| compound | system | theory | remark | initial-state O 1s core-level binding energy shift relative to the O average in the defect-free film [eV] | O 1s BE shift (initial state only, same atom, defective minus pristine) [eV] |
|---|---|---|---|---|---|
| InGaZnO4 in the amorphous phase | O atom (bonded to 2 In, 1 Ga and 1 Zn; 2.76 Å from the defect) at an O vacancy holding one H (charge +1; as H on metal; the missing O was bonded to 2 Ga and 1 Zn; nearest metals Ga at 1.8 Å, Zn at 2.0 Å, Ga at 2.8 Å, In at 2.9 Å and In at 3.4 Å) | r2SCAN | not checked against measurements; a learned potential made the glass; includes a lasting rearrangement of the glass; without the cell's charged background, about 0.2 eV higher per unit of positive charge; with the core hole its sign may differ | 0.59 | 0.06 |